Computed values

[HSEsol] monoclinic La4SnSbSe2 in P2/m, No. 10, neutral Sb_Se center (site 2 of 2), 32 atoms per supercell: electronic density of states near the Fermi level (within about 0.4 eV) = 0.241 states/eV per atom
[optPBE-vdW] trigonal HfTaGaC in P-3m1, No. 164, Ge_Ga center, site fraction 1/8 (remark: doubtful: it includes the strain energy of another functional's geometry): substitutional energy = -0.1 eV
[r2SCAN] monoclinic Ti2Nb2In in C2/m, No. 12: electronic density of states near the Fermi level (within about 0.2 eV) = 1.055 states/eV per atom
[PBEsol] Mg3SnSSe3 in Cm: median of the optical transition energies = 4.143 eV